Calculated properties

We ran mBEEF on tetragonal Mn2YB2(100) surface (I4/mmm) (6.9 Å thin film) (remark: doubtful) and found that its work function is 3.87 eV.

When orthorhombic Zr4N(110) surface (Cmce) (11.1 Å thin film) is calculated with GGA-PBEsol, the near-Fermi-level density of states (DOS, window half-width ≈ 0.2 eV) is 0.972 states/eV per atom.

When a neutral Cu vacancy in Ag4CuIn3 (P3m1) (32-atom cell, from the pure elements) is calculated with r²SCAN (remark: doubtful: the cells may differ in a second way, such as a distortion that only some of them made, so their differences needn't come from the stated change), the formation energy is 0.05 eV.

When orthorhombic Ga2Zn2Ag7(010) surface (Imm2) (17.6 Å thin film) is calculated with HSE, the near-Fermi-level density of states (DOS, window half-width ≈ 0.2 eV) is 0.243 states/eV per atom.

We ran r2SCAN+D3(BJ) on Rh8Al (I4/mmm) and found that its near-Fermi-level density of states (DOS, window half-width ≈ 0.2 eV) is 1.431 states/eV per atom.

We ran GGA-PBEsol on a neutral vacant selenium site (Va_Se) (site 4 of 4) in monoclinic Zn3SSe2 (Cm) (relative to the pure elements, supercell of 36 atoms) and found that its formation energy is 3.34 eV.

We ran PBEsol+SOC on cubic GaFe2Ti (Fm-3m) and found that its magnetic moment per atom is 0.23 μ_B/atom.

We ran HSE12s on monoclinic Mo3WTaS10 (Cm) and found that its theoretical energy band gap is 0.00 eV.